r2SCAN meta-GGA run on ordered Ga₀.₇₅Al₀.₂₅P in No. 215, point defect Pd_Ga, an ordered alloy (remark: this charge state isn't settled) finished: Bader charge of the Pd atom in charge state +1 = 0.01 e, Bader charge of the Pd atom in charge state 0 = 0.03 e, Bader charge of the Pd atom in charge state -1 = -0.03 e